When I_S in tetragonal AsInS4 [I-4] is calculated with the study of a defect (r2SCAN+rVV10, against HSE06's band edges), the ΔEf of the defect at midgap under optimal growth conditions for its formation is 1.78 eV.
We ran r2SCAN meta-GGA on Tm5ZrIr6 [Cmmm] (remark: 4f moments left out) and found that its net magnetic moment μ is 0.00 μ_B/atom.